Calculated properties

Q: What does r2SCAN with semicore states give for a Zn atom (bonded to 4 O at 1.90 to 2.12 Å) in amorphous oxide of Ga and Zn in the atomic ratio 2:1 (defect-free, quenched sample 3) (remark: such values missed their lab check; a learned potential made the glass)?
A: The nuclear quadrupole coupling constant C_Q of ⁶⁷Zn is 30.3 MHz.

Task: estimate the PBEsol ΔSCF on r2SCAN+rVV10 geometries result for a C atom (in C5H7O2; bonded to O and 2 C; one of 2 alike) of reacted acetylacetone (enol) (split into C5H7O2 (on Al) and H (on O)) on hydroxylated α-Al2O3(1-102), with 4.1 terminal OH and 4.1 bridging OH per nm² (coverage 0.82 per nm²) (remark: not checked against measurements; other products may be lower).
Answer: carbon 1s core-level binding-energy shift relative to C bonded to O and 2 C in gaseous Hacac, C-O 1.25 Å, C-C 1.43 to 1.50 Å -0.68 eV

Q: What does hybrid DFT (HSE06) give for Nb on W's site beside F on S's site in free-standing monolayer 2H-WS2 (remark: not checked against measurements)?
A: The E_bind for neutral defects (positive = bound) is 1.94 eV.

Task: estimate the RPBE//rev-vdW-DF2 result for Si3H8/Si-terminated Mo3Si(110) with an Cl precoverage of 8.9 nm⁻² (1.35 nm² cell) (remark: the same calculation in rev-vdW-DF2 missed its lab check on clean surfaces).
Answer: adsorption energy E_ads (negative = bound) 0.18 eV